Calculated properties

With DFT (r2SCAN), we obtain for Sr2Zn4GeSi3 (P-4m2) a ΔEf of -0.34 eV/atom.
Calculations on SrCa4Bi2O2 (Pmm2) with SevenNet-0+D3(BJ) (machine-learned potential) yield a ΔEf of -1.86 eV/atom.
Calculations on PbHg2Se2Te (Immm) with PET-OMAD-S (machine-learned potential) yield a ΔEf of -0.19 eV/atom.
With DFT (r2SCAN), we obtain for Pb2ScBiO6 (Fm-3m) a ΔEf of -1.77 eV/atom.